First-principles data

AM05 run on MoPdPt in Cmmm, 1 + 1 superlattice finished: average DOS within approximately ±0.4 eV of the Fermi level = 0.769 states/eV per atom
r2SCAN run on CsKBa2Sb2 in P-6m2, 2/2 SL finished: B0 = 23 GPa
SevenNet-l3i5+D3(BJ) (machine-learned potential) run on Cd2Hg2SeTe3 in P3m1, 2/2 SL finished: elastic stiffness c44 = 8.95 GPa, highest Γ-point phonon frequency of the simulation cell = 156.4 1/cm, polycrystalline Poisson's ratio ν (Hill average) = 0.385, polycrystalline longitudinal elastic wave velocity vl = 2.788 km s⁻¹, polycrystalline shear wave velocity = 1.207 km s⁻¹, Debye temperature from elastic constants = 125.9 K
HSEsol run on NiPtAl4 in P4/mmm, 1 + 1 superlattice finished: computed Eg = 0.0 eV
HSE06 run on Al2SbAs in P-6m2, 1 + 1 superlattice finished: computed Eg = 0.0 eV
PET-MAD-S 1.6+D3(BJ) (machine-learned potential) run on SrY2Se2S2 in P2, 2/2 SL finished: Hill shear modulus = 32.17 GPa, Young's modulus (Voigt–Reuss–Hill average) = 78.25 GPa, polycrystalline Poisson's ratio ν (Hill average) = 0.216, polycrystalline longitudinal elastic wave velocity vl = 4.655 km s⁻¹, polycrystalline shear wave velocity = 2.801 km s⁻¹, Debye temperature from elastic constants = 303.0 K
r²SCAN+rVV10 run on Sc2NiRuGa2 in Pmma, 1 + 1 superlattice finished: average DOS within approximately ±0.4 eV of the Fermi level = 0.722 states/eV per atom
PBEsol run on MnSnNi6 in P4/mmm, 2/2 SL finished: cell volume per atom = 12 Å³ per atom